- AlB2-type yttrium diboride (space group P6/mmm, No. 191), substitutional Al impurity at the B site, 1/16 substitution: r2SCAN density of states N(E) averaged over approximately E$_{F}$ ± 0.4 eV 0.309 states/eV per atom